- monoclinic In6Ga (C2/m), neutral In-on-Ga antisite, 28-atom cell, In-rich growth conditions: hybrid DFT (HSE06) (remark: doubtful: it includes the strain energy of another functional's geometry) defect formation energy 0.2 eV
- tetragonal Au4Ag (I4/mmm), In replacing Ag, 1/5 substitution: DFT (r2SCAN) (remark: doubtful: the k-mesh, or the interpolation on it, may be too coarse) a-axis length 2.935 angstrom, lattice parameter c 20.45 angstrom
- cubic MgIrNiGa (F-43m), Pd replacing Ni, 1/8 substitution: DFT (PBEsol) substitutional energy -0.7 eV
- monoclinic Y4CuSeS2 (P2/m): DFT (r2SCAN) a-axis length 6.951 angstrom, length of lattice vector b 3.912 angstrom, lattice parameter c 6.960 angstrom
- tetragonal CuInSiTe4 (I-4), Co replacing Cu, 1/5 substitution: HISS (remark: doubtful: the step to a band edge, which was taken from another method's bands, may not hold here) calculated width of the largest electronic gap close to EF 1.727 eV
- Cu3Au-type Pt3Sn, Cu replacing Sn, 1/8 substitution: SevenNet-l3i5 (machine-learned potential) substitutional energy 1.1 eV
- rhombohedral Hf2MnCo3 (R-3m), Ir replacing Co, 1/12 substitution: hybrid DFT (HSE06) (remark: doubtful: it includes the strain energy of another functional's geometry) substitutional energy -1.7 eV
- PdAu2Ag5 (Pbam), neutral Pd-on-Au antisite, 32-atom cell: r2SCAN-L density of states N(E) averaged over approximately EF ± 0.4 eV 0.282 states/eV per atom
- orthorhombic Hf2Au8Zn (Immm): PET-OMat-S (machine-learned potential) Hill-averaged shear modulus GH 26.85 GPa, Hill-averaged Young's modulus 75.38 GPa, Voigt-Reuss-Hill Poisson ratio ν_VRH 0.404, longitudinal sound velocity vl (polycrystalline) 3.186 km/s, shear sound speed (polycrystalline) 1.281 km/s, ΘD (elastic) 163.5 K
- tetragonal Ti4NiAg (P4/mmm): DFT (PBEsol) density of states N(E) averaged over approximately EF ± 0.4 eV 0.761 states/eV per atom, Hill-averaged shear modulus GH 58.99 GPa, Hill-averaged Young's modulus 155.0 GPa, C11 230.6 GPa, C12 71.28 GPa, C13 119.6 GPa
- tetragonal Cs2CuAuCl6 (I4/mmm), (100) surface, 7.1 Å thick: optB88-vdW (remark: doubtful: it includes the strain energy of another functional's geometry) surface energy γ 0.3 J/m²
- monoclinic Pd2NiF8 (C2/m), (100) surface, 4.5 Å thick: DFT (r2SCAN) (remark: not the ground state) average nearest-neighbor distance 1.930 angstrom, z_max − z_min of the slab's atomic positions 2.255 angstrom, separation of the closest pair of atoms 1.725 angstrom
- tetragonal PtCo2RuAl4 (I4/mmm): PET-OMat-S (machine-learned potential) (remark: doubtful: the cell and its end members may not have kept one structure) mixing enthalpy with respect to P4/mmm PtCo3Al4 and P4/mmm PtRu3Al4 -14.83 meV atom⁻¹
- Sc2Fe3Ir (R-3m): DFT (PBEsol) density of states N(E) averaged over approximately EF ± 0.4 eV 0.911 states/eV per atom, spin polarisation near the Fermi level -12.53 %, maximum atom-resolved spin moment 1.805 Bohr magnetons
- tetragonal Cs4CaF5 (I4/m), (001) surface, 4.5 Å thick: DFT (PBEsol) (remark: doubtful) density of states N(E) averaged over approximately EF ± 0.2 eV 0.272 states/eV per atom
- tetragonal BaZn6Si2 (P4/mmm), Hg replacing Zn (12-fold site), 1/24 substitution: r2SCAN+D4 (remark: doubtful) density of states N(E) averaged over approximately EF ± 0.4 eV 0.251 states/eV per atom